LAK on r2SCAN geometries run on InGaZnO4 in the amorphous phase, Ga atom (bonded to 4 O; 2.62 Å from the defect) at interstitial H (charge -1; as a hydroxyl; nearest metals Ga at 2.3 Å, In at 2.4 Å, Ga at 2.4 Å, Ga at 2.6 Å and In at 3.0 Å) (remark: such values missed their lab check; a learned potential made the glass; metals trap two of the electrons, and in HSE06 such forms are almost never as stable as charge +1; includes a lasting rearrangement of the glass) finished: nuclear quadrupole coupling constant C_Q of ⁷¹Ga = 22.7 MHz
PBEsol run on Al3 cluster adsorbed on clean InP(110), unreacted on the surface (remark: the same calculation in r2SCAN+rVV10 missed its lab check; may include a change of the surface itself; the flat form isn't level) finished: energy of the heaped or upright form less the flat-lying form = 0.89 eV
PBE0-D3(BJ)/SMD//B3LYP-D4 run on the aqueous cleavage of the Si-Si bond of SiH2-Si on an edge of a ten-atom cage cut from silicon and capped with H, as on a (100) face (a cluster model of silicon) by water, 3 further explicit waters, in pure water, direct path with no adduct (remark: this method missed its lab check; the change with temperature is unreliable; rough, as its top isn't a saddle) finished: log10 of the per-bond transition state theory rate in s⁻¹ at 80 °C in pure H2O = -7.2, log10 of the per-bond transition state theory rate in s⁻¹ at 160 °C in pure H2O = -5.1
ωB97M-V//ωB97X-D3(BJ) run on gaseous RuF4, name: ruthenium tetrafluoride (remark: not checked against measurements; a ground state's spin is unsure) finished: adiabatic ionization energy = 11.58 eV
transition-state theory on ωB97M-V//PBE0-D3(BJ) run on gas-phase reaction SnMe3(NMe2) → SnHMe3 + MeN=CH2 (remark: not checked against measurements) finished: log10 k∞ (s⁻¹) at 200 °C = -15.2, log10 k∞ (s⁻¹) at 300 °C = -10.2, log10 k∞ (s⁻¹) at 400 °C = -6.7
PBEsol run on wurtzite beryllium oxide [P63mc], substitutional P impurity at the O site, charge state -1 finished: on-site spring constant k_min of phosphorus in the most compliant direction = 27.6 eV/Å², middle eigenvalue of the on-site force-constant matrix of P = 27.8 eV/Å², on-site spring constant k_max of phosphorus in the direction of greatest stiffness = 27.8 eV/Å²
r2SCAN on PBEsol geometries run on orthorhombic titanium disilicide [Fddd], O atoms dispersed at random in the lattice interstices, concentration of 6.2 per 100 host sites (remark: the interstitials may not be on their most stable site) finished: approximate Ti share of the projected DOS at the Fermi level = 81 %, approximate Si share of the projected DOS at the Fermi level = 16 %, approximate O share of the projected DOS at the Fermi level = 3 %
harmonic transition-state theory on r2SCAN+rVV10//rev-vdW-DF2 run on dissociation of adsorbed BH2 into adsorbed BH and H on Ir(111) (remark: the same calculation in rev-vdW-DF2 missed its lab check on barriers) finished: log10 of the rate constant of the forward reaction in s⁻¹ at 200 °C = 12.8, log10 of the rate constant of the forward reaction in s⁻¹ at 300 °C = 12.9, log10 of the rate constant of the forward reaction in s⁻¹ at 400 °C = 12.9, log10 of the backward rate constant in site⁻¹ s⁻¹ at 300 °C and unit coverages = 9.4
r2SCAN+rVV10 run on isolated tin adatom on an unsupported 2H-WS2 monolayer finished: favored charge state with the Fermi energy at the gap centre = 0.00 e
PBE0-D3(BJ)/SMD//B3LYP-D4 run on HF-induced splitting of SiH(GeH3)2-GeH3 (SiGe model cluster) at its Si–Ge bond under aqueous conditions, explicit solvation by 3 further H2O, 1 mol dm⁻³ etchant, direct mechanism involving no adduct, as an alternative to the lowest route found (remark: this method missed its lab check; ωB97M-V's barriers for Ge and SiGe are far above those from measured etch rates) finished: ΔG‡(25 °C, largest rise from reactants or any earlier minimum) = 121.7 kJ/mol
LDA run on Al0.67Sc0.33N in the sodium chloride structure with Ca occupying 2.08% of the cation positions and O occupying 2.08% of the anion positions, stress-free, Al31Sc16CaN47O SQS supercell, one configuration (remark: the same calculation in r2SCAN+rVV10 missed its lab check) finished: energy relative to the wurtzite phase = 18.2 meV per formula unit
CCSD(T)//ωB97X-D3(BJ) run on gas-phase dissociative electron attachment e⁻ + Al(OEt) → Al + OEt⁻ (remark: not checked against measurements) finished: thermodynamic threshold energy at 0 K = 3.42 eV